crystal, space group, case, theory, total energy per atom referenced to zero strain [meV atom⁻¹], direction-averaged in-plane stress σip (positive for tension) [GPa]
w-BN, P63mc, +2% biaxial strain in the (0001) plane, GFN1-xTB (tight binding), 14.90, 19.37